crystal  space group  system  functional  lowest optical phonon at the zone centre (negative if imaginary) [cm⁻¹]
CdO  F-43m  under biaxial strain of -1% in the (110) plane  PBEsol  336.6